crystal  space group  theory  bulk modulus B [GPa]
Cu6 S5 Se1  P3m1  MACE-MPA-0 (machine-learned potential)  71